With GGA-PBEsol, we obtain for FeNi3 (I4/mmm) a mL (most magnetic element) of 0.057 μB. Calculations on Cu2AuIn4 (C2/m) with HSE06 (remark: doubtful: it includes the strain energy of another functional's geometry) yield a formation energy per atom of -0.08 eV per atom. With PET-OMAD-S (machine-learned potential), we obtain for orthorhombic Cd5Cu (Cmmm) a formation energy per atom of 0.04 eV per atom. Calculations on Nb2SSeTe2 (P3m1) (+0.5% biaxial strain in the (0001) plane) with SCAN+rVV10 yield a near-Fermi-level density of states (DOS, window half-width ≈ 0.4 eV) of 0.726 states/eV per atom.